{"formula": "ilmenite-type calcium metaplumbate", "sg": "#148", "case": "(0001) surface plane, against: water", "xc": "HSE06, with the vacuum from r2SCAN", "ionisation energy by HSE06 [eV]": 5.32, "electron affinity by HSE06 [eV]": 2.39}